Simulation summary

1. tetragonal AlIn₂MgSr (I4̄m2): r²SCAN CIE 1976 lightness 81, redness (a*) 2, CIELAB b* 1, C* (CIELAB color) 2
2. tetragonal As₂Ni₇Te (I4/mmm): r²SCAN CIE 1976 lightness 75, redness (a*) 3, CIELAB b* 10, C* (CIELAB color) 10
3. Mg6PdAu5 (Immm): r²SCAN CIE 1976 lightness 94, redness (a*) -1, CIELAB b* 1, C* (CIELAB color) 2
4. hexagonal GePtSr (P6̄m2): r²SCAN CIE 1976 lightness 82, redness (a*) -5, CIELAB b* 3, C* (CIELAB color) 6
5. trigonal Al₆Ca₂Pd (P3̄m1): r²SCAN CIE 1976 lightness 82, redness (a*) 2, CIELAB b* -1, C* (CIELAB color) 2
6. orthorhombic Al₂Ba₃In₃ (Cmcm): r²SCAN CIE 1976 lightness 79, redness (a*) 0.00, CIELAB b* -3, C* (CIELAB color) 3
7. tetragonal BLaPd₃ (P4mm): r²SCAN CIE 1976 lightness 76, redness (a*) 5, CIELAB b* 2, C* (CIELAB color) 5
8. tetragonal Mg₃Pd₁₂Pt (P4/mmm): r²SCAN CIE 1976 lightness 83, redness (a*) 3, CIELAB b* 3, C* (CIELAB color) 4
9. hexagonal CuGeLa (P6₃/mmc): r²SCAN CIE 1976 lightness 71, redness (a*) 4, CIELAB b* 2, C* (CIELAB color) 5
10. tetragonal GdRu₂U (P4/mmm): r²SCAN CIE 1976 lightness 78, redness (a*) 3, CIELAB b* -2, C* (CIELAB color) 4
11. monoclinic AsSbSc₄Se₂ (P2/m): r²SCAN CIE 1976 lightness 64, redness (a*) 0.00, CIELAB b* -1, C* (CIELAB color) 1
12. orthorhombic Au₃Ba₂Pt (Pmm2): r²SCAN CIE 1976 lightness 68, redness (a*) 1, CIELAB b* -2, C* (CIELAB color) 2